DFT results

[r2SCAN on r2SCAN+rVV10 geometries] dimerized Si(100) (2×1) with a monolayer of H, one on each dimer atom, surface Si atom (bonded to H and 2 Si, and to O of the adsorbate; 0.1 Å above the adsorbate-free surface's top heavy atom) beside reacted Co(CO)3(NO) (inserted into a surface Si-Si bond), areal coverage of 0.85 per square nanometer (remark: other products may be lower): Bader charge of Si (ground state) = 1.40 e, Bader charge of Si (with the core hole, counting its charge) = 0.40 e
[r²SCAN] β-Si3N4 [P63/m], C on Si's site next to a vacancy of N, charge -1, on the N site with 3 Si at 1.73 to 1.74 Å (remark: the vacancy's electrons may be shared out unevenly): Bader charge of Si (mean over 2 atoms 2.9 Å from the defect's centre) = 3.06 e, Bader charge of Si (one atom 3.1 Å from the defect's centre) = 3.07 e, Bader charge of N (one atom 3.3 Å from the defect's centre) = -2.30 e, Bader charge of Si (one atom 3.4 Å from the defect's centre) = 3.07 e, Bader charge of Si (one atom 3.6 Å from the defect's centre) = 3.07 e, Bader charge of N (one atom 3.7 Å from the defect's centre) = -2.31 e
[r²SCAN] alpha-quartz silica, S substitutional on O (SO), net charge 0 e: Bader charge of Si (mean over 2 atoms 2.1 Å from the defect's centre) = 3.12 e, Bader charge of O (one atom 2.8 Å from the defect's centre) = -1.62 e, Bader charge of O (mean over 2 atoms 2.9 Å from the defect's centre) = -1.62 e, Bader charge of O (mean over 6 atoms 3.1 Å from the defect's centre) = -1.62 e, Bader charge of O (one atom 3.2 Å from the defect's centre) = -1.62 e, Bader charge of Si (one atom 3.2 Å from the defect's centre) = 3.23 e
[r²SCAN] platinum [Fm-3m], (111) cleavage through a layer of substitutional Si on Pt sites, 1 Si per 4 primitive in-plane unit cells (planar density 3.72 × 10¹⁴ cm⁻²), electrically neutral cell, cleaved between layers initially 2.27 Å apart, Si on the relaxed fracture surface (remark: a lower, probably false magnetic state was set aside): Bader charge of Si = 1.50 e, shortest Si-Pt distance = 2.389 Å, height of Si above the outermost host atom = -0.26 Å
[r2SCAN on r2SCAN+rVV10 geometries] clean (010)-oriented NiSi surface (Pnma convention, b shorter than a and c), surface Si atom (bonded to 4 Ni and Si, and to P of the adsorbate; 0.1 Å above the adsorbate-free surface's top heavy atom; one of 2 alike) beside reacted PCl3 (split into Cl2P (on Ni and Si) and Cl (on Si)), areal coverage of 0.89 per square nanometer (remark: the thin slab distorts; the surface is metastable, as it has a lower form; other products may be lower): Bader charge of Si (ground state) = 0.55 e, Bader charge of Si (with the core hole, counting its charge) = -0.36 e, range of the initial-state Si 2p3/2 shifts over the like atoms (highest less lowest) = 0.07 eV
[r²SCAN] monoclinic hafnia [P2_1/c], complex of a Si substitutional on Hf and an interstitial F atom (Si_Hf–F_i), charge -1, atom: Si with 1 F at 1.54 Å, 3 O at 1.60 to 1.63 Å and 1 Hf at 2.81 Å, part of the defect: Bader charge of Si (ground state) = 3.21 e
[r2SCAN on r2SCAN+rVV10 geometries] bare RuAl(110) surface, Si atom (bonded to 2 Cl, and to 2 Ru of the surface) of intact adsorbed SiCl2, areal coverage of 1.00 per square nanometer (remark: at best metastable, as a reacted form is lower): Bader charge of Si (ground state) = 1.58 e, Bader charge of Si (with the core hole, counting its charge) = 0.65 e, adsorbate's gain of Bader electrons with the core hole (which overstates the charge transfer) = 1.50
[r2SCAN on r2SCAN+rVV10 geometries] clean Mo(110), Si atom (bonded to O and 3 C) of intact adsorbed SiMe3(OMe), areal coverage of 0.89 per square nanometer: Bader charge of Si (ground state) = 2.88 e
[r2SCAN on r2SCAN+rVV10 geometries] adsorbate-free CoSi2(111) cut to expose an intact Si-Co-Si sandwich layer, surface Si atom (bonded to 3 Co and 2 Si, and to Cl and Hf of the adsorbate; 0.1 Å below the adsorbate-free surface's top heavy atom; one of 2 alike) beside reacted HfCl4 (split into Cl3Hf (on Co and Si) and Cl (on Co and Si)), areal coverage of 0.91 per square nanometer (remark: other products may be lower): Bader charge of Si (ground state) = 0.62 e, Bader charge of Si (with the core hole, counting its charge) = -0.27 e
[r2SCAN on r2SCAN+rVV10 geometries] clean a-InGaZnO4 slab, Si atom (bonded to 4 F, and to 2 O of the surface) of intact adsorbed SiF4, areal coverage of 0.86 per square nanometer (remark: one small patch, and a learned potential made the glass): Bader charge of Si (ground state) = 3.28 e, Bader charge of Si (with the core hole, counting its charge) = 3.47 e, adsorbate's gain of Bader electrons with the core hole (which overstates the charge transfer) = 0.44
[r²SCAN] 4H-silicon carbide, complex of an interstitial H atom and an interstitial H atom (H_i–H_i), polytype 4H, total charge Q = 0: Bader charge of Si (mean over 3 atoms 2.0 Å from the defect's centre) = 2.71 e, Bader charge of C (mean over 2 atoms 2.1 Å from the defect's centre) = -2.69 e, Bader charge of C (one atom 2.2 Å from the defect's centre) = -2.69 e, Bader charge of C (mean over 3 atoms 2.3 Å from the defect's centre) = -2.69 e, Bader charge of Si (mean over 3 atoms 2.5 Å from the defect's centre) = 2.72 e, Bader charge of Si (mean over 2 atoms 3.7 Å from the defect's centre) = 2.74 e
[r2SCAN on r2SCAN+rVV10 geometries] bare NiAl(110), Si atom (bonded to 2 F, and to 2 Ni of the surface) of intact adsorbed SiF2, coverage 1.08 per nm²: Bader charge of Si (ground state) = 1.77 e, Bader charge of Si (with the core hole, counting its charge) = 1.17 e, adsorbate's gain of Bader electrons with the core hole (which overstates the charge transfer) = 1.45
[r2SCAN on r2SCAN+rVV10 geometries] gaseous tris(tert-butoxy)(hydroxy)silane (Si(OH)(OtBu)3), Si atom (bonded to 4 O), isolated, in vacuum: Bader charge of Si (ground state) = 3.20 e, Bader charge of Si (with the core hole, counting its charge) = 3.42 e
[r2SCAN on r2SCAN+rVV10 geometries] p(2×2)-O/Ir(111) (0.25 ML, fcc hollow), Si atom (bonded to 2 N and 2 C) of intact adsorbed SiMe2(NMe2)2, areal coverage of 0.98 per square nanometer (remark: the hole is probably overscreened in this small cell): Bader charge of Si (with the core hole, counting its charge) = 2.47 e, adsorbate's gain of Bader electrons with the core hole (which overstates the charge transfer) = 0.52
[r²SCAN] sinoite (disilicon dinitride oxide), Al substitutional on Si (AlSi), charge -1, atom: Si with 1 O at 1.58 Å and 3 N at 1.73 to 1.74 Å, 3.1 Å from the defect: Bader charge of Si (ground state) = 3.12 e, change in the Bader charge of Si (from the perfect crystal) = -0.01 e